Calculated properties

Compound; Space group; System; Method; Remark; ΔEf [eV]
tetragonal ScZrRuAg; P4mm; neutral Zr vacancy defect (Vac_Zr), 32-atom cell, from the pure elements; DFT-r2SCAN; -; 1.8
monoclinic ordered Ga₀.₆Al₀.₄P₀.₆Sb₀.₄; Cm; neutral Cu in an interstitial position (Cuᵢ), 30-atom cell, from the pure elements; SevenNet-l3i5 (machine-learned potential); -; 1.1
cubic MnRuCoGa; F4̄3m; neutral Ru-on-Co antisite (Ru_Co), 32-atom cell, from the pure elements; DFT-PBEsol; -; -0.2
trigonal ordered Mg₀.₂₅Cd₀.₂₅Zn₀.₅Se; P3m1; neutral Zn interstitial (Znᵢ), 32-atom cell, from the pure elements; DFT (LDA); doubtful: it includes the strain energy of another functional's geometry; 1.7
orthorhombic Mo₁₂PtGe₃; Pmmm; neutral Mo vacancy defect (Vac_Mo) (site 3 of 5), 32-atom cell, from the pure elements; PET-OMat-S (machine-learned potential); -; 2.2
Zn3Ga2Ge3N8; P-4; neutral Ga vacancy (site 2 of 2), 32-atom cell, from the pure elements; r²SCAN+D3(BJ); -; 7.0
rhombohedral Sr₃Bi₂S₄Te₂; R3̄m; neutral Bi-on-Te antisite (Bi_Te), 33-atom cell, from the pure elements; r²SCAN+D3(BJ)-ATM; -; 1.4
rhombohedral SrNiH₆; R3̄m; neutral H interstitial (Hᵢ), 32-atom cell, from the pure elements; MS0; doubtful: it includes the strain energy of another functional's geometry; 1.4
monoclinic ordered Mg₀.₂Zn₀.₈Se₀.₈Te₀.₂; Cm; neutral Se vacancy defect (Vac_Se) (site 4 of 4), 30-atom cell, from the pure elements; AM05; doubtful: it includes the strain energy of another functional's geometry; 3.6
monoclinic Au₂Cu₃InSn₆; Cm; neutral Cu vacancy defect (Vac_Cu) (next to 1 Au, 1 Cu and 6 Sn), 36-atom cell, from the pure elements; r²SCAN+D3(BJ)+SOC; doubtful: it includes the strain energy of another functional's geometry; 0.3
triclinic ordered Ga₁.₅Al₀.₅NP; P1; neutral P vacancy defect (Vac_P) (site 4 of 4), 32-atom cell, from the pure elements; DFT-r2SCAN; -; 2.6
tetragonal NbMoCr₂N₂; P4mm; neutral Nb-on-Cr antisite (Nb_Cr) (site 2 of 2), 24-atom cell, from the pure elements; SevenNet-0 (machine-learned potential); -; 0.9